Calculated properties

Task: estimate the HSE06 hybrid DFT result for Sc2SiSe [Cmcm].
Answer: electronic density of states near the Fermi level (within about 0.2 eV) 0.357 states/eV per atom

Task: estimate the BEEF-vdW result for the (101) surface of Mn2FeB2 [P4/mbm] (9.0 Å film).
Answer: electronic density of states near the Fermi level (within about 0.2 eV) 0.746 states/eV per atom, spin polarization near E<sub>F</sub> 19.01 % and largest local magnetic moment (spin contribution) 3.141 Bohr magnetons

Q: What does r2SCAN meta-GGA give for the (110) surface of MgSc3Fe2 [P4/mmm] (11.0 Å film)?
A: The electronic density of states near the Fermi level (within about 0.2 eV) is 0.826 states/eV per atom, the spin polarization near E<sub>F</sub> is -5.06 % and the largest local magnetic moment (spin contribution) is 2.779 Bohr magnetons.

Q: What does DFT (PBEsol) give for the Ir-Rh compound Ir<sub>2</sub>Rh [P4/mmm, #123]?
A: The electronic density of states near the Fermi level (within about 0.2 eV) is 1.039 states/eV per atom.

Task: estimate the mBEEF result for the (110) facet of La-Ru-Pd compound La<sub>2</sub>RuPd [Fm-3m, #225] (5.0 Å film).
Answer: electronic density of states near the Fermi level (within about 0.2 eV) 0.626 states/eV per atom

Q: What does HSE06 hybrid DFT give for the (10-10) facet of Hf-Zr-Co compound HfZr<sub>2</sub>Co<sub>3</sub> [P-3m1, #164] (7.7 Å film)?
A: The electronic density of states near the Fermi level (within about 0.2 eV) is 0.401 states/eV per atom, the spin polarization near E<sub>F</sub> is 12.14 % and the largest local magnetic moment (spin contribution) is 1.658 Bohr magnetons.

Q: What does HSE12s give for the (010) facet of scandium zirconium nitride Sc<sub>4</sub>ZrN<sub>5</sub> [Immm, #71] (4.5 Å film)?
A: The electronic density of states near the Fermi level (within about 0.2 eV) is 0.320 states/eV per atom.

Task: estimate the r2SCAN+D3(BJ) result for the (110) facet of Ti-Mo-Sn compound TiMoSn [I4/mmm, #139] (4.4 Å film).
Answer: electronic density of states near the Fermi level (within about 0.2 eV) 0.998 states/eV per atom

Q: What does BEEF-vdW give for a (110)-oriented slab of Zr-Au-Ga compound ZrAuGa (about 13 Å thick, with Tl for the outermost Ga)?
A: The electronic density of states near the Fermi level (within about 0.2 eV) is 0.642 states/eV per atom.

Task: estimate the vdW-DF-cx result for the (100) surface of MgZr3N4 [I4/mmm] (11.3 Å film).
Answer: electronic density of states near the Fermi level (within about 0.2 eV) 0.265 states/eV per atom

Task: estimate the DFT (PBEsol) result for the Pt-Zn-Ga compound Pt<sub>5</sub>Zn<sub>4</sub>Ga [P4/mmm, #123].
Answer: electronic density of states near the Fermi level (within about 0.2 eV) 0.230 states/eV per atom, Hill shear modulus 68.58 GPa, polycrystalline Young's modulus (Hill) 184.9 GPa, elastic tensor component C<sub>11</sub> 335.1 GPa, elastic tensor component C<sub>12</sub> 111.2 GPa and elastic tensor component C<sub>13</sub> 172.1 GPa

Task: estimate the r2SCAN meta-GGA result for the Co-Cu-Sn compound CoCuSn<sub>2</sub> [P-6m2, #187].
Answer: electronic density of states near the Fermi level (within about 0.2 eV) 0.682 states/eV per atom, Hill shear modulus 48.42 GPa, polycrystalline Young's modulus (Hill) 127.0 GPa, elastic tensor component C<sub>11</sub> 159.7 GPa, elastic tensor component C<sub>12</sub> 92.93 GPa and elastic tensor component C<sub>13</sub> 81.57 GPa

Task: estimate the HSE06 hybrid DFT result for a (010)-oriented slab of Ca-Pt-Ag compound Ca<sub>6</sub>Pt<sub>5</sub>Ag (about 7 Å thick ({110} on the underlying cubic axes)) (remark: doubtful).
Answer: electronic density of states near the Fermi level (within about 0.2 eV) 0.218 states/eV per atom

Task: estimate the HSE06 hybrid DFT result for the (010) surface of AuCuSn3 [P-1] (13.8 Å film).
Answer: electronic density of states near the Fermi level (within about 0.2 eV) 0.378 states/eV per atom

Task: estimate the r2SCAN meta-GGA result for the (001) surface of Sc2SbSe [Pmmn] (6.9 Å film).
Answer: electronic density of states near the Fermi level (within about 0.2 eV) 0.509 states/eV per atom

Task: estimate the HSE06 hybrid DFT result for the (010) facet of zirconium platinum germanide Zr<sub>2</sub>PtGe [P2<sub>1</sub>/m, #11] (5.9 Å film).
Answer: electronic density of states near the Fermi level (within about 0.2 eV) 0.597 states/eV per atom

Q: What does DFT-LDA give for LaBi3 [I4/mmm]?
A: The electronic density of states near the Fermi level (within about 0.2 eV) is 0.722 states/eV per atom and the average Fermi velocity is 6.594 10⁵ m/s.

Task: estimate the PBEsol+SOC result for neptunium dodecaboride(001) [Fm-3m, #225] (3.7 Å film).
Answer: electronic density of states near the Fermi level (within about 0.2 eV) 0.678 states/eV per atom, largest local magnetic moment (spin contribution) 2.690 Bohr magnetons and maximum absolute site-resolved orbital moment m<sub>orb</sub> 2.028 Bohr magnetons

Q: What does r2SCAN meta-GGA give for the (11-20) facet of lanthanum iron silicide LaFe<sub>2</sub>Si [R3m, #160] (5.9 Å film)?
A: The electronic density of states near the Fermi level (within about 0.2 eV) is 0.727 states/eV per atom, the spin polarization near E<sub>F</sub> is -14.44 % and the largest local magnetic moment (spin contribution) is 2.558 Bohr magnetons.

Q: What does r2SCAN meta-GGA give for the (101) surface of IrCoGe4 [P4/mmm] (10.0 Å film)?
A: The electronic density of states near the Fermi level (within about 0.2 eV) is 0.624 states/eV per atom.

Task: estimate the HSEsol result for the (110) surface of NbPd3Zn2 [P4/mmm] (8.0 Å film).
Answer: electronic density of states near the Fermi level (within about 0.2 eV) 0.391 states/eV per atom

Q: What does DFT (PBEsol) give for the (100) surface of ScFeSi [I4/mmm] (9.6 Å film)?
A: The electronic density of states near the Fermi level (within about 0.2 eV) is 0.803 states/eV per atom, the spin polarization near E<sub>F</sub> is -38.89 % and the largest local magnetic moment (spin contribution) is 1.561 Bohr magnetons.

Task: estimate the r2SCAN+D3(BJ)+SOC result for tantalum diboride [I4<sub>1</sub>/amd, #141].
Answer: electronic density of states near the Fermi level (within about 0.2 eV) 0.291 states/eV per atom

Task: estimate the HSE12s result for the (110) facet of Hf-Pt-Pd compound Hf<sub>2</sub>Pt<sub>3</sub>Pd [P4mm, #99] (9.7 Å film) (remark: doubtful).
Answer: electronic density of states near the Fermi level (within about 0.2 eV) 0.264 states/eV per atom